crystal, theory, remark, result
Ru monomer on Ta(110) with a quarter of the first-layer atoms replaced by Sb, r²SCAN+rVV10, not checked against measurements; probably depends on the cell's size; the added element's arrangement is assumed, hopping diffusion barrier E_hop along the lowest-barrier direction 1.086 eV; surface exchange barrier 0.522 eV
single O adatom on the Pt(111) surface, DFT (PBEsol), the same calculation in r2SCAN+rVV10 missed its lab check on barriers, hopping diffusion barrier E_hop along the lowest-barrier direction 0.674 eV
a single Mo adatom on Co(0001) with Mg in a quarter of its top layer, r²SCAN+rVV10, "not checked against measurements; the adatom is metastable, as it's lower once it enters or rearranges the surface; the added element's arrangement is assumed", hopping diffusion barrier E_hop along the lowest-barrier direction 1.015 eV; surface exchange barrier 0.905 eV
lone Ru adatom on Ru(0001) precovered with 0.25 ML of O, DFT (PBEsol), "not checked against measurements; the adatom is metastable, as it's lower once it enters or rearranges the surface; the added element's arrangement is assumed", hopping diffusion barrier E_hop along the lowest-barrier direction 0.773 eV
"Rh adatom (single) on Rh(111), top layer Rh_3Ta in composition", RPBE, not checked against measurements; the program warned about an electronic state; the added element's arrangement is assumed, hopping diffusion barrier E_hop along the lowest-barrier direction 0.618 eV
a single Mo adatom on one layer of pseudomorphic Pt on Ir(111), RPBE, not checked against measurements; functionals disagree on its spin; the added element's arrangement is assumed, hopping diffusion barrier E_hop along the lowest-barrier direction 0.147 eV
a single Pt adatom on W(110), RPBE, the same calculation in r2SCAN+rVV10 missed its lab check on barriers, hopping diffusion barrier E_hop along the lowest-barrier direction 0.550 eV
a single Co adatom on Cu(100) under 1.5% of biaxial compression, r²SCAN+rVV10, not checked against measurements, hopping diffusion barrier E_hop along the lowest-barrier direction 0.585 eV; surface exchange barrier 1.077 eV
single Cu adatom on the Al(111) surface, RPBE, the same calculation in r2SCAN+rVV10 missed its lab check on barriers, hopping diffusion barrier E_hop along the lowest-barrier direction 0.032 eV; surface exchange barrier 0.456 eV
Al_1 on clean TiN(100), rev-vdW-DF2, the same calculation in r2SCAN+rVV10 missed its lab check on barriers, hopping diffusion barrier E_hop along the lowest-barrier direction 0.555 eV
a single Co adatom on Mo(110) with In in a quarter of its top layer, DFT (PBEsol), not checked against measurements; the added element's arrangement is assumed, hopping diffusion barrier E_hop along the lowest-barrier direction 1.209 eV
single Au adatom on the Ti(0001) surface, r²SCAN+rVV10, this method missed its lab check on barriers, hopping diffusion barrier E_hop along the lowest-barrier direction 0.097 eV
a single Nb adatom on monolayer MoS2, rev-vdW-DF2, the same calculation in r2SCAN+rVV10 missed its lab check on barriers, hopping diffusion barrier E_hop along the lowest-barrier direction 0.767 eV